First-principles data

compound  space group  case  method  remark  result
α-cristobalite SiO2 (101) with silanol number α_OH = 4.9 nm⁻² (single silanols)  -  O atom (in C4H10AlO3; bonded to 2 O) of the adsorbed product of the step O-AlEt2* + O3 → O-AlEt(OOOEt)* (earlier: AlEt3 monomer binds at O-H and loses Et as C2H6), surface concentration Γ = 0.61 nm⁻²  r2SCAN on r2SCAN+rVV10 geometries  the product may have lower forms  Bader charge of O (ground state) -0.07 e
monoclinic hafnium(IV) oxide  P2_1/c  (N(O) + Sr(Hf)) complex, charge +3, on the O site with 3 Hf at 2.04 to 2.14 Å, atom: O with 1 N at 1.27 Å, 2 Hf at 2.24 to 2.63 Å and 1 Sr at 2.40 Å, 1.3 Å from the defect  r2SCAN  -  Bader charge of O (ground state) -0.72 e; change in the Bader charge of O (from the perfect crystal) 0.57 e
hexagonal La2O3  P-3m1  Ge on La's site next to Zr on La's site, charge -2  r2SCAN  -  Bader charge of O (mean over 2 atoms 1.8 Å from the defect's centre) -1.35 e; Bader charge of La (mean over 2 atoms 3.0 Å from the defect's centre) 2.02 e; Bader charge of O (one atom 3.1 Å from the defect's centre) -1.37 e; Bader charge of O (one atom 3.2 Å from the defect's centre) -1.37 e; Bader charge of O (mean over 2 atoms 3.3 Å from the defect's centre) -1.35 e; Bader charge of O (one atom 3.8 Å from the defect's centre) -1.41 e
monoclinic zirconium(IV) oxide  P2_1/c  point defect Cu(Zr), charge -1, atom: O with 1 Cu at 1.82 Å and 2 Zr at 2.06 to 2.19 Å, 1.8 Å from the defect  r2SCAN  the ground state's spin is unsure  Bader charge of O (ground state) -1.14 e; change in the Bader charge of O (from the perfect crystal) 0.16 e
hydroxylated α-Al2O3(0001), with 15.3 bridging OH per nm²  -  surface O atom (bonded to H and 2 Al, and to Ta of the adsorbate; donating 2 H bonds to O; level with the adsorbate-free surface's top heavy atom) beside the adsorbed product of the step O-H* + O-TaCl4* → (O)2TaCl3* + HCl (earlier: TaCl5 binds at O-H and loses Cl as HCl), coverage 0.73 per nm²  r2SCAN on r2SCAN+rVV10 geometries  the product may have lower forms  Bader charge of O (ground state) -1.48 e; Bader charge of O (with the core hole, counting its charge) -0.93 e
bixbyite diindium trioxide  Ia-3  (C(O) + W(In)) complex, charge +3, on the In site with 6 O at 2.13 to 2.23 Å, atom: O with 1 C at 1.53 Å, 1 W at 2.01 Å and 1 In at 2.47 Å, 1.5 Å from the defect  r2SCAN  -  Bader charge of O (ground state) -1.08 e; change in the Bader charge of O (from the perfect crystal) 0.21 e
HfZrO4  Pc  Sr on Hf's site next to Sr on Hf's site, polar orthorhombic phase, Hf and Zr in alternate (001) planes, charge -2  r2SCAN  -  Bader charge of O (one atom 4.0 Å from the defect's centre) -1.33 e; Bader charge of O (mean over 2 atoms 4.2 Å from the defect's centre) -1.34 e
tetragonal germanium(IV) oxide  -  point defect Sc(Ge), charge -1, atom: O with 2 Ge at 1.84 Å and 1 Sc at 2.03 Å, 2.0 Å from the defect  r2SCAN  -  Bader charge of O (ground state) -1.32 e; change in the Bader charge of O (from the perfect crystal) -0.03 e
Ge(100)-(2×1), with one OH and one H on each dimer, and every OH on the same side of the row  -  surface O atom (bonded to Ge, and to Zn of the adsorbate; level with the adsorbate-free surface's top heavy atom) beside the adsorbed product of the step O-H* + ZnEt2 → O-ZnEt* + C2H6, coverage 0.78 per nm²  r2SCAN on r2SCAN+rVV10 geometries  the product may have lower forms  Bader charge of O (ground state) -1.22 e; Bader charge of O (with the core hole, counting its charge) -0.75 e
rhombohedral LaAlO3  R-3c  N on O's site next to a vacancy of O, charge +1  r2SCAN  -  Bader charge of O (one atom 3.0 Å from the defect's centre) -1.55 e; Bader charge of Al (one atom 3.1 Å from the defect's centre) 2.48 e; Bader charge of O (one atom 3.2 Å from the defect's centre) -1.57 e; Bader charge of O (one atom 3.3 Å from the defect's centre) -1.57 e; Bader charge of O (one atom 3.5 Å from the defect's centre) -1.57 e; Bader charge of La (one atom 3.5 Å from the defect's centre) 2.12 e
amorphous InGaZnO4 with 6.9 OH per nm²  -  surface O atom (bonded to Zn and Ga, and to Sn of the adsorbate; 0.5 Å below the adsorbate-free surface's top heavy atom) beside the adsorbed product of the step O-Sn(iPr)(NMe2)2* + H2O → O-Sn(iPr)(NMe2)(OH)* + HNMe2 (earlier: Sn(iPr)(NMe2)3 binds at O-H and loses NMe2 as HNMe2), coverage 0.86 per nm²  r2SCAN on r2SCAN+rVV10 geometries  one small patch, and a learned potential made the glass; the surface is metastable, as it has a lower form; the product may have lower forms  Bader charge of O (ground state) -1.27 e; Bader charge of O (with the core hole, counting its charge) -0.79 e
bare TiN (100) substrate  -  O atom (in C4H10O3P; bonded to H and P) of reacted BuPO3H2 (split into C4H10O3P (on Ti) and H (on Ti)), surface concentration Γ = 0.56 nm⁻²  r2SCAN on r2SCAN+rVV10 geometries  other products may be lower; the hole is probably overscreened in this small cell  Bader charge of O (with the core hole, counting its charge) -0.86 e; adsorbate's gain of Bader electrons with the core hole (which overstates the charge transfer) 0.38
TiN(001)–amorphous Ta2O5–TiN(001) junction with O added at an areal density of 5.2 nm⁻²  -  O atom (bonded to 1 Ti at 1.84 Å and 1 Ta at 1.92 Å with an angle of 153°; 3.5 Å from the defect's centre; 2.0 Å into the amorphous Ta2O5 from the electrode's outer plane) at interstitial H (2.4 Å into the amorphous Ta2O5 from the electrode's outer plane) in a stack  r2SCAN  one small model of the interface  Bader charge of O (ground state) -1.13 e; gain of electrons on the atom with a core hole (in the bands within about 1 eV of the Fermi level) 0.00
Si0.5Ge0.5(100) slab with one Si-bound OH and one Ge-bound H per dimer, alternating between the two sides of the row  -  surface O atom (bonded to H, and to Al of the adsorbate; accepting an H bond from O; 1.0 Å above the adsorbate-free surface's top heavy atom) beside reacted AlMe2(OiPr) (turned into C5H14AlO2 (with OH from the slab, on Si)), surface concentration Γ = 0.82 nm⁻²  r2SCAN on r2SCAN+rVV10 geometries  one random arrangement of the alloy; other products may be lower  Bader charge of O (ground state) -1.44 e; Bader charge of O (with the core hole, counting its charge) -0.90 e
fluorinated hexagonal (wurtzite) ZnO(10-10) with a surface F density of 11.9 nm⁻²  -  O atom (bonded to C, and to Zn of the surface; accepting an H bond from O) of intact adsorbed hexafluoroacetylacetone (enol), surface concentration Γ = 0.75 nm⁻²  r2SCAN on r2SCAN+rVV10 geometries  the surface is metastable, as it has a lower form; at best metastable, as a reacted form is lower; a bond of the surface opens; less sure, as electrons probably drifted into a level that the hole pulls down  Bader charge of O (with the core hole, counting its charge) -0.72 e; adsorbate's gain of Bader electrons with the core hole (which overstates the charge transfer) 0.17
clean anatase TiO2(101) surface  -  surface O atom (bonded to 2 Ti, and to Hf of the adsorbate; 0.1 Å above the adsorbate-free surface's top heavy atom; one of 2 alike) beside intact adsorbed HfI4, surface concentration Γ = 0.86 nm⁻²  r2SCAN on r2SCAN+rVV10 geometries  -  Bader charge of O (ground state) -1.22 e; Bader charge of O (with the core hole, counting its charge) -0.78 e
HfSiO4  I41/amd  La on Hf's site next to Si on Hf's site, charge -1, atom: O with 2 Si at 1.66 to 1.77 Å and 1 La at 2.50 Å, 1.8 Å from the defect  r2SCAN  -  Bader charge of O (ground state) -1.60 e; change in the Bader charge of O (from the perfect crystal) -0.12 e